Calculated properties

Cr<sub>2</sub>Ni<sub>3</sub>AuPd<sub>2</sub> [No. 69]
functional: DFT-PBEsol
avg. distance from Ni to its 12 NNs: 2.632 Å

Mn<sub>4</sub>FeNi<sub>3</sub> [No. 42]
functional: DFT-PBEsol
remark: doubtful
avg. distance from Ni to its 12 NNs: 2.439 Å

Ni3Au3Ag2 [Fmm2]
functional: DFT-PBEsol
avg. distance from Ni to its 12 NNs: 2.731 Å

MnCoNi<sub>3</sub> [No. 8]
functional: DFT-PBEsol
avg. distance from Ni to its 12 NNs: 2.475 Å
avg. distance from Co to its 12 NNs: 2.475 Å

Fe6Co2NiPd3 [C2/m]
functional: DFT-PBEsol
avg. distance from Ni to its 12 NNs: 2.574 Å
avg. distance from Co to its 12 NNs: 2.576 Å

Co<sub>2</sub>NiFe<sub>3</sub> [No. 12]
functional: DFT-PBEsol
avg. distance from Ni to its 12 NNs: 2.500 Å
avg. distance from Co to its 12 NNs: 2.510 Å

WNi<sub>3</sub>Pt [No. 8]
functional: DFT-r2SCAN
avg. distance from Ni to its 12 NNs: 2.596 Å
avg. distance from Pt to its 12 NNs: 2.616 Å

Ni5Pt3Al2 [Pm]
functional: DFT-r2SCAN
avg. distance from Ni to its 12 NNs: 2.595 Å
avg. distance from Pt to its 12 NNs: 2.625 Å